Computed values

Within PBEsol, gold indium antimonide (Au₃In₂Sb) (C2/m) is found to have a heat of formation of -0.04 eV atom⁻¹.
Ge₂CO₆ (C222) was studied in PBE, where its conduction-band effective mass equals 0.48 m_e.
Ge₃C (Pmn2₁) was studied in GFN1-xTB (tight binding), where its bulk modulus B equals 97 GPa.
Within PBEsol, hexagonal Li₃P is found to have a cell length a of 4.230 Å, a unit-cell parameter c of 7.557 Å and a density ρ of 1.469 g/cc. Measurements on it find a = 4.26, c = 7.58 Å (Na3As type) and a density of 1.43 g/cm³ (hexagonal).
GeSi₆C (Pm) (uniaxial strain ∥ [010]: +2.4%) was studied in PBEsol, where its computed band-gap energy equals 0.00 eV.
Within PBEsol, HfTi2IrSi4 (Pm) (-3% biaxial strain in the (001) plane) is found to have a mean atomic volume of 14.5 Å3/atom.
CrAlO2Cl2 (Pmm2) (+3% uniaxial strain along [010], other dimensions held) was studied in LDA+U (remark: doubtful), where its harmonic average of the effective mass of holes over crystal directions equals 1.302 m_e.
Within PBEsol, barium lead titanium oxide (BaPbTi₂O₆) (P4mm) is found to have a heat of formation of -2.83 eV atom⁻¹.
zirconium niobium carbide (Zr₃Nb₂C₅) (I4/mmm) (at a pressure of 5 GPa) was studied in PBE, where its (V − V0)/V0 equals -1.904 %.
Within r2SCAN, nickel lead tin oxide (Ni₂PbSnO₇) (Ima2) is found to have a maximum local spin moment of 1.080 μ_B.
Within PBE, BeZnS2 (P3m1) (remark: doubtful) is found to have a conduction-band effective mass of 0.25 m_e.
HfSiC2 (R3m) was studied in PBEsol, where its mean atomic volume equals 13.0 Å3/atom.
Cs₂ClBr (P4/mmm) (biaxially strained by +3% in the (001) plane, cell otherwise fixed) was studied in PBEsol, where its computed smallest direct gap equals 4.389 eV.
lanthanum yttrium aluminum oxide (LaYAl₂O₆) (P4/mmm) was studied in PBE, where its cell length a equals 5.333 Å, its unit-cell parameter c equals 3.761 Å, its density ρ equals 5.864 g/cc and its ⟨dNN⟩ equals 2.037 Å.
hafnium zirconium tin sulfide (HfZr₂SnS₈) (C2/m) (biaxially strained by +3% in the (001) plane, cell otherwise fixed) was studied in PBE, where its ⟨dNN⟩ equals 2.592 Å, its shortest Sn–neighbor distance in the first coordination shell equals 2.616 Å and its first-shell Sn bond distance (max.) equals 2.621 Å.
Within PBEsol, Ni3Cu3Sn2 (Pmm2) is found to have a DOS within ~0.2 eV of EF of 0.545 states/eV per atom.